Calculated properties

We ran r2SCAN on an Al_Co× center in RuCoAl intermetallic (space group F-43m) (24-atom cell) and found that its average outward relaxation of the first-neighbor shell around the defect is 0.073 Å and its max. displacement of host atoms is 0.073 Å.
We ran r2SCAN+D3(BJ) on a freestanding sheet of Bi2SSeI2 (space group Pm) (2 layers) (remark: doubtful) and found that its electron affinity χ is 4.38 eV.
When the (001) face of Ta6RhPt5 intermetallic (space group Immm) (11.8 Å film) is calculated with HISS (remark: doubtful: it includes the strain energy of another functional's geometry), the surface energy γ is 3.09 J/m2.
We ran PBEsol on the (11-20) face of CoNi2Cu intermetallic (space group R-3m) (3.7 Å film) and found that its magnetic moment is 0.81 μB per atom.
We ran SevenNet-0 (machine-learned potential) on the (001) γ-manganese dioxide surface (space group C2/m) (19.6 Å film) (remark: not the ground state) and found that its surface energy γ is 0.55 J/m2.
When the (100) surface of Mg5Sc3 (space group I4/mmm) (5.0 Å film) is calculated with r2SCAN, the E_vac − EF is 3.49 eV.
We ran LDA on K2CdGeSe3S (space group Cm) (remark: doubtful: it includes the strain energy of another functional's geometry) and found that its formation energy per atom is -0.81 eV atom⁻¹.
When a neutral Ca interstitial in Ca2IrO4 (space group Cmmm) (28-atom cell) is calculated with PBEsol, the density of states within about 0.4 eV of the Fermi energy is 0.372 states/eV per atom.
We ran PBEsol on Ta3Mo2 intermetallic (space group R-3m) and found that its density of states within about 0.4 eV of the Fermi energy is 0.757 states/eV per atom.
When the (100) In3AsSSe2 surface (space group Pmn21) (8.2 Å film) is calculated with HISS, the VBM depth below vacuum is 6.49 eV.
When Fe7CoB4 (space group Amm2) is calculated with PBEsol, the density of states within about 0.4 eV of the Fermi energy is 0.867 states/eV per atom, the spin polarisation of the electronic states near the Fermi level is -8.55 % and the maximum local spin moment is 1.858 μB.
When the (100) surface of Ni2AuCu (space group I-4m2) (3.7 Å film) is calculated with HSE06, the density of states within about 0.2 eV of the Fermi energy is 0.162 states/eV per atom, the spin polarisation of the electronic states near the Fermi level is 34.90 % and the maximum local spin moment is 1.006 μB.
We ran MS1 on ordered GeSe0.5Te0.5 (space group Pmc21) and found that its calculated bandgap energy is 0.64 eV.
We ran HSE06+D3(BJ) on Ti substituting for Al (next to 1 Cl) in Al2Te2ClI (space group Cm) (1 in 12) and found that its calculated largest Eg near the Fermi energy is 2.478 eV, its calculated HOMO-LUMO gap is 2.478 eV, its total spin moment ms of the cell is 1 μB and its maximum local spin moment is 0.922 μB.
When a Mo_Ge center in Hf5Ge3 (hafnium germanide) (space group P63/mcm) (1 in 12) is calculated with r2SCAN, the density of states within about 0.4 eV of the Fermi energy is 0.533 states/eV per atom.
When a Ga_Ta center in tantalum disulfide (TaS2) (space group R-3m) (1 in 8) is calculated with r2SCAN (remark: doubtful: it includes the strain energy of another functional's geometry), the substitutional energy is 2.10 eV.
We ran HSE06 on a K_Ba center in ordered BaZnSi0.5Sn0.5 (space group P-6m2) (1 in 8) and found that its density of states within about 0.4 eV of the Fermi energy is 0.197 states/eV per atom.
When In12Ga3Si2N13 (space group C2) (far pair) is calculated with LDA, the total spin moment ms of the cell is 1.906 μB and the maximum local spin moment is 0.276 μB.
We ran PBEsol on the (100) face of LaRuIrB2 (lanthanum ruthenium iridium boride) (space group I-4m2) (3.9 Å film) and found that its density of states within about 0.2 eV of the Fermi energy is 0.652 states/eV per atom.
When an Y_Ca× center in Ca2YAu3 intermetallic (space group Cmmm) (24-atom cell) is calculated with r2SCAN, the density of states within about 0.4 eV of the Fermi energy is 0.569 states/eV per atom.
When a sheet of Ga2SeS (space group P2/m) (2 layers) is calculated with LDA, the electron band mass is 0.18 m₀.
We ran PBEsol on a Vac_Co× center in cubic Laves phase YbCo2 (24-atom cell) and found that its average outward relaxation of the first-neighbor shell around the defect is 0.051 Å and its max. displacement of host atoms is 0.086 Å.
When a neutral Te-on-S antisite (site 1 of 3) in Zn6S3Se2Te (space group Cm) (36-atom cell) is calculated with HSE06, the average outward relaxation of the first-neighbor shell around the defect is 0.214 Å and the max. displacement of host atoms is 0.256 Å.
When ordered BaZn2Si1.5Ge0.5O7 (space group Pm) is calculated with MACE-MPA-0 (machine-learned potential), the bulk modulus is 87 GPa.